Computed values

| compound | symmetry | functional | remark | result |
|---|---|---|---|---|
| Mg$_2$IrGa$_3$ | R$\bar{3}$m, rhombohedral | r2SCAN | - | average QTAIM atomic volume of Mg 6.2 Å3; average QTAIM atomic volume of Ir 27.8 Å3; average QTAIM atomic volume of Ga 19.4 Å3 |
| Zn5Al2 | P4/mbm | r2SCAN | metallic, and in good metals electrons carry most of the heat | K/μ 3.57; speed of sound (longitudinal) 4.27 km s⁻¹; transverse sound velocity 1.93 km s⁻¹; Debye sound velocity v$_D$ 2.17 km s⁻¹; Θ$_D$ 258 K; minimal lattice thermal conductivity (k$_{min}$) 0.72 W m-1 K-1 |